Computed values

PBEsol gives a (112̄0) slab of beta-Ta₂N (slab thickness = 7.9 Å) an average DOS within approximately ±0.2 eV of the Fermi level of 0.555 states/eV per atom. LDA gives a (0001) slab of Ti₂TaMo₂ (R3̄m) (slab thickness = 4.6 Å) an average DOS within approximately ±0.2 eV of the Fermi level of 0.935 states/eV per atom. r2SCAN predicts that a (0 0 1) slab of FeSb₂ (Pnnm) (slab thickness = 4.7 Å) (remark: doubtful: the average over energy may be far from the value at the Fermi level itself, and can even change the other way) has an average DOS within approximately ±0.2 eV of the Fermi level of 0.613 states/eV per atom. MS-PBEl predicts that a (1 0 0) slab of Pd₇BiTe₂ (I4/mmm) (slab thickness = 8.7 Å) has an average DOS within approximately ±0.2 eV of the Fermi level of 0.489 states/eV per atom. vdW-DF-cx predicts that MoZn₃ (Pm3̄m) has an average DOS within approximately ±0.2 eV of the Fermi level of 0.251 states/eV per atom and a mean Fermi velocity ⟨vF⟩ of 4.762 10⁵ m/s. PBEsol gives a (100) film of Ru₄Ni₃ (slab thickness ca. 8 Å, Miller indices {221} in the underlying cubic lattice, Fe substitution at the outermost Ru positions) an average DOS within approximately ±0.2 eV of the Fermi level of 1.303 states/eV per atom, a spin polarization ratio near the Fermi energy of -9.70 % and a highest spin moment of any atom of 2.819 μ_B. r2SCAN predicts that the (001) surface of Sc2NO (C2/c) (6.7 Å film) has an average DOS within approximately ±0.2 eV of the Fermi level of 0.315 states/eV per atom. vdW-DF-cx predicts that Sc₄ZrRh (C2/m) has an average DOS within approximately ±0.2 eV of the Fermi level of 1.003 states/eV per atom. HISS+SOC predicts that a (1 0 0) slab of PdCu₃ (I4/mmm) (slab thickness = 7.4 Å) has an average DOS within approximately ±0.2 eV of the Fermi level of 0.212 states/eV per atom. PBEsol gives the (11-20) surface of HfZrB4 (P6/mmm) (6.3 Å film) an average DOS within approximately ±0.2 eV of the Fermi level of 0.404 states/eV per atom. HSE06 predicts that a (0 0 1) slab of Ta₄Pd (Fmmm) (slab thickness = 11.1 Å) has an average DOS within approximately ±0.2 eV of the Fermi level of 0.803 states/eV per atom. r2SCAN predicts that the (10-10) surface of HfPdIn (P-62m) (6.6 Å film) has an average DOS within approximately ±0.2 eV of the Fermi level of 0.849 states/eV per atom. HSE06 predicts that VB (Pnma) has an average DOS within approximately ±0.2 eV of the Fermi level of 0.195 states/eV per atom. r2SCAN gives FeCoPt₄Ni₄ (P4mm) an average DOS within approximately ±0.2 eV of the Fermi level of 0.852 states/eV per atom, a spin polarization ratio near the Fermi energy of -61.29 % and a highest spin moment of any atom of 3.163 μ_B. HSE06 predicts that Ta2AlC (R3m) has an average DOS within approximately ±0.2 eV of the Fermi level of 0.267 states/eV per atom and a mean Fermi velocity ⟨vF⟩ of 6.958 10⁵ m/s. HSE06 predicts that a (112̄0) slab of Nb₂CN (P6₃/mmc) (slab thickness = 6.2 Å) has an average DOS within approximately ±0.2 eV of the Fermi level of 0.262 states/eV per atom. LDA gives a (1 0 0) slab of YCo₂Si₂ (I4/mmm) (slab thickness = 7.7 Å) an average DOS within approximately ±0.2 eV of the Fermi level of 0.833 states/eV per atom. HSEsol gives a (0 0 1) slab of PdCuSn (I4/mmm) (slab thickness = 6.8 Å) (remark: doubtful) an average DOS within approximately ±0.2 eV of the Fermi level of 0.392 states/eV per atom. vdW-DF2 predicts that a (0 1 0) slab of Sc₃Mn₂PdGe₃ (Amm2) (slab thickness = 22.5 Å) (remark: not the ground state) has an average DOS within approximately ±0.2 eV of the Fermi level of 0.833 states/eV per atom, a spin polarization ratio near the Fermi energy of -23.23 % and a highest spin moment of any atom of 2.736 μ_B. PBEsol predicts that a (101̄0) slab of ordered Ba₀.₅Sr₀.₅ (P3̄m1) (slab thickness = 14.7 Å) has an average DOS within approximately ±0.2 eV of the Fermi level of 1.769 states/eV per atom. HISS predicts that the (001) surface of LaPtGe2 (Cmcm) (11.0 Å film) has an average DOS within approximately ±0.2 eV of the Fermi level of 0.386 states/eV per atom. r2SCAN predicts that Hf₂TaRu (P4/mmm) has an average DOS within approximately ±0.2 eV of the Fermi level of 0.847 states/eV per atom and a mean Fermi velocity ⟨vF⟩ of 4.489 10⁵ m/s. PBEsol predicts that the (10-10) surface of FePt3 (P63/mmc) (9.5 Å film) has an average DOS within approximately ±0.2 eV of the Fermi level of 1.210 states/eV per atom, a spin polarization ratio near the Fermi energy of -21.08 % and a highest spin moment of any atom of 3.228 μ_B. r2SCAN+D3(BJ)-ATM gives a (112̄0) slab of MgSc₂N (P6₃/mmc) (slab thickness = 4.8 Å) an average DOS within approximately ±0.2 eV of the Fermi level of 1.108 states/eV per atom.